At the RPBE//r2SCAN+rVV10 level, the reaction SiH2Cl* → SiH2* + Cl* (decomposition of an adsorbed fragment; the group's Cl moves to a surface Si atom that is three or more bonds from its site, and its Si atom bonds to a surface Ge atom that is two bonds from its site) at the two atoms of one dimer (Si-SiH2Cl and Si-Cl) on otherwise clean 2×1 surface of fully strained Si<sub>0.5</sub>Ge<sub>0.5</sub>(001) on Si, in-plane strain −2.0% (in-plane supercell area 2.36 nm²) (remark: not checked against measurements; a state with two lone dangling bonds may have a lower, spin-polarized form; one random arrangement of the alloy; the reference surface relaxed to a lower form) shows a ΔE<sub>rxn</sub> of 0.22 eV.

According to r2SCAN with semicore states, an O atom (bonded to 1 In and 2 Zn at 1.86 to 2.00 Å) in amorphous InGaZnO4 of low density (4.75 g/cm³) (defect-free, quenched sample 1) (remark: such values missed their lab check; a learned potential made the glass) has a C_Q (e²qQ/h) of ¹⁷O of 4.70 MHz.

At the HSE06 (relaxed in HSE06) level, V_O in amorphous In-Ga-Zn-O (In:Ga:Zn = 3:2:1 at. ratio) (N = 174 atoms, sample 4) (remark: a learned potential made the glass; not checked against measurements; the RPA puts such levels lower in energy) shows a CTL (+2/0) depth from the CBM, most stable site at each charge of -0.41 eV.

At the harmonic transition-state theory on rev-vdW-DF2 level, the elementary step Mo(cyclo[CCHCHCHCHCH])(ads) → Mo(ads) + cyclo[CCHCHCHCHCH](ads) on the Mo(321) surface (remark: this method missed its lab check on barriers; the barrier may be far too high, as the path may not begin at the reactant's lowest pose) shows a lg(k<sub>fwd</sub>/s⁻¹) at 200 °C of -1.1, a lg(k<sub>fwd</sub>/s⁻¹) at 300 °C of 1.3, a lg(k<sub>fwd</sub>/s⁻¹) at 400 °C of 3.0 and a log10 of the reverse reaction rate per site in s⁻¹ at unit coverages and 300 °C of 3.5.

At the harmonic transition-state theory on RPBE//rev-vdW-DF2 level, the reaction Ti(N(CH3)2)2(Cp)* → Ti(N(CH3)2)2* + (Cp)* on Si-terminated C54-TiSi2(111) (remark: the surface itself rearranges; the barrier may be too low, as DFT didn't follow the whole path; DFT didn't follow the whole path) shows a log10 of the reverse reaction rate per site in s⁻¹ at unit coverages and 300 °C of 2.3.

At the r2SCAN on HSE06 geometries level, a nitrogen–vacancy defect pair (NO–VO) in sapphire (Al<sub>2</sub>O<sub>3</sub>) (charge +2, spin 1/2, about C1 symmetry, nucleus: Al with 5 O at 1.86 to 1.97 Å and 1 N at 2.00 Å, 2.0 Å from the atom with the most spin) (remark: the isotropic part lacks core polarization) shows an a<sub>iso</sub>(²⁷Al) of -11.1 MHz and an axial part b of the aluminum-27 hyperfine interaction (A∥ = A<sub>iso</sub> + 2b) of 2.14 MHz.

At the r²SCAN level, an O vacancy near the SiO<sub>2</sub>/4H-SiC(11-20) interface (0.0 Å into the amorphous SiO2 from interface 1, total charge 0, reaction: Si-Si + H2 → Si-H + H-Si) (remark: one path at one site in one model; may include a change elsewhere in the stack; the reactants have a lower arrangement; only H's modes are counted; not checked against measurements) shows a ZPE correction to E<sub>a</sub>,fwd with ordinary hydrogen (protium) of 0.008 eV, a zero-point energy correction to the forward activation energy, with deuterium of 0.006 eV, a zero-point contribution to the barrier of the back reaction with hydrogen of -0.115 eV, a zero-point shift of the backward barrier, ²H of -0.081 eV, a ZPE(final state) − ZPE(initial state), H isotope of 0.123 eV and a zero-point energy contribution to ΔE of reaction, with deuterium of 0.087 eV.

At the optB88-vdW//r2SCAN+rVV10 level, the reaction HfCl4 → HfCl3* + Cl* at a full inhibitor layer of hexanethiol (bound by HexSH → C6H13S* + ½ H2; 6.1 per nm²) on clean (111) facet of Cu (in-plane cell area 1.48 nm²) (remark: not checked against measurements; an inhibitor lifts off the surface, over an unknown barrier; from a constrained structure, not a true saddle; includes a rearrangement of the surface; the inhibitors move aside, over an unknown barrier; the top may be a constrained point on the way into the layer) shows a transition-state energy relative to the separated reactants of 1.53 eV, an activation energy from the adsorbed state of 1.92 eV and a ΔE<sub>TS</sub> = E<sub>TS</sub>(with inhibitor) − E<sub>TS</sub>(without inhibitor), best site on each surface of 2.24 eV.

At the ωB97M-V//r2SCAN+rVV10 level, the etch step *AsH2 + *AsH → *As + AsH3(g) (AsH3 forming from AsH2 and a neighbouring AsH; once the site has reacted with 3 HF) on adsorbate-free In<sub>0.5</sub>Ga<sub>0.5</sub>As(110) (1.46 nm² slab cell) (remark: not checked against measurements; a better way to the gas may need less; a higher saddle may lie on the way; the alloy is an ordered stand-in; the initial surface may have a lower form; the saddle covers only a later part of the step) shows an effective barrier including desorption, defined as the largest rise from any state to a later state of 1.61 eV.

According to r2SCAN+rVV10, an isolated slab with 6 metal-atom layers built from bulk P21/c ZrO<sub>2</sub> in the (100) orientation (under -3% biaxial strain, clean surfaces) (remark: not checked against measurements) has a bulk in-plane stress parallel to the 5.08 Å cell axis at the film's strain (negative if compressive) of -13.67 GPa, an in-plane stress perpendicular to the 5.08 Å cell edge in the bulk crystal at the same strain (tensile positive) of -7.59 GPa, a magnitude of σ<sub>xy</sub> in the identically strained bulk (x along the 5.08 Å cell edge, y in-plane) of 0.01 GPa, a tensile surface stress along the 5.08 Å in-plane lattice vector (compression negative) of 2.05 N/m, a surface stress σ<sub>s</sub> perpendicular to the 5.08 Å cell vector (negative if compressive) of -1.31 N/m and a surface shear stress magnitude along the 5.08 Å cell vector of 0.01 N/m.

At the transition-state theory on HSE06-D3(BJ)//r2SCAN+rVV10 level, the reaction O-H* + Ru(tmm)(CO)3 → O-Ru(CO)3(tmm·H)* (Ru(tmm)(CO)3 = tricarbonyl(trimethylenemethane)ruthenium) at a full inhibitor layer of (dimethylamino)trimethylsilane (bound by SiMe3(NMe2) + H* → SiC3H9* + C2H7N; 2.8 per nm²) on amorphous SiO2 with 4.1 OH per nm² (1.45 nm² cell, gas at 10 Pa) (remark: not checked against measurements; an unconfirmed saddle; one patch of a glass that a learned potential made; the product can fall back, so it assumes a further step that takes 1 s; the slab has a lower form; with estimated vibrations) shows a log10 of the net rate per site in s⁻¹ at 150 °C, ignoring competing reactions of -35.7, a log10 of the net rate per site in s⁻¹ at 250 °C, ignoring competing reactions of -31.6 and a log10 of the net rate per site in s⁻¹ at 350 °C, ignoring competing reactions of -28.8.

At the ωB97M-V level, the gas-phase reaction SeHCl → Se + HCl shows an absolute value of the TS imaginary frequency of 640 1/cm, a d<sub>TS</sub>(Se-H), breaking bond of 2.005 Å, a d<sub>TS</sub>(Se-Cl), breaking bond of 2.394 Å and a R<sub>TS</sub>(Cl-H) for bond formation of 1.348 Å.